Calculated properties

crystal & space group & method & remark & result \\
\hline
hexagonal Zr$_{6}$IrAs$_{2}$ & P$\bar{6}$2m & r²SCAN & - & real part of the relative permittivity at 633 nm -2.1; absorptive part ε$_{2}$ of the complex permittivity for 633 nm light 22 \\
cubic Dy$_{3}$Ir$_{4}$Ge$_{13}$ & Pm$\bar{3}$n & r²SCAN & - & Dy 5d PDOS at E$_{F}$ (states/eV/Dy atom) 0.33; Ir 5d PDOS at E$_{F}$ (states/eV/Ir atom) 0.24; Ge 4s PDOS at E$_{F}$ (states/eV/Ge atom) 0.047; Ge 4p PDOS at E$_{F}$ (states/eV/Ge atom) 0.29 \\
Fe5Si3 & P63/mcm & r²SCAN & - & number of 3d electrons per iron atom in filled states 6.9; normalized first moment of the occupied Fe 3d projected density of states about E$_{F}$ -2.57 eV; number of 3p electrons per silicon atom in filled states 3.1; normalized first moment of the occupied Si 3p projected density of states about E$_{F}$ -4.75 eV \\
triclinic C$_{22}$H$_{25}$NO$_{5}$S & P1 & r²SCAN+rVV10 & - & calculated E$_{g}$ (direct) 3.82 eV \\
rhombohedral BaPt$_{4}$CuSn$_{2}$ & R$\bar{3}$m & r²SCAN & metallic, and in good metals electrons carry most of the heat & B/G ratio 3.92; longitudinal sound velocity 3.27 km s⁻¹; shear-wave speed c$_{s}$ 1.43 km s⁻¹; Debye velocity 1.61 km s⁻¹; θ$_{D}$ 175 K; minimum lattice thermal conductivity κ$_{min}$ 0.45 W m-1 K-1 \\
monoclinic SnVTe$_{4}$ & C2/m & r²SCAN+rVV10 & - & density of states at the Fermi level with spin-orbit coupling 0.48 per eV per atom \\
GeAsP & P1 & r²SCAN+rVV10 & - & average Bader charge of Ge 0.35 e; average Bader charge of As -0.02 e; average Bader charge of P -0.33 e \\
Nb2Pd & Fmmm & r²SCAN & - & bulk modulus B$_{0}$ 193 GPa \\